Simulation summary

When DyNiAl2 in Cmcm is calculated with r2SCAN meta-GGA, the density is 6.50 g/cm³, the energy above competing phases is -33 meV/atom and the states at Fermi level is 0.39 per eV per atom.
When AuScW2O8 in P2/c is calculated with r2SCAN meta-GGA, the density is 8.31 g/cm³, the energy above competing phases is 136 meV/atom and the cohesive energy is 6.08 eV/atom.